When Ta2WTi2C5 in P3m1, #156 is calculated with PET-OMat-S (machine-learned potential), the formation energy per atom is -0.22 eV per atom. We ran SCAN on In4GaAl3Sb8 in P-4m2 (remark: doubtful: it includes the strain energy of another functional's geometry) and found that its formation energy per atom is -0.18 eV per atom. When MnNi2Al3 in P4/mmm, #123 is calculated with AM05, the formation energy per atom is -0.54 eV per atom. When Ti3ZrC4 in P-6m2 is calculated with PET-MAD-S 1.6 (machine-learned potential), the formation energy per atom is -0.84 eV per atom. We ran DFT-LDA on Bi4O4TeSe in Cmmm, #65 and found that its formation energy per atom is -1.13 eV per atom. We ran MS1 on CuTiF6 (copper(II) hexafluorotitanate) in Fm-3m, #225 and found that its formation energy per atom is -2.71 eV per atom. When Ti2InN in R3m is calculated with PET-OMat-S (machine-learned potential), the formation energy per atom is -1.09 eV per atom. When CaCdAg4S4 in C2/m, #12 is calculated with MS-B86bl, the formation energy per atom is -0.44 eV per atom.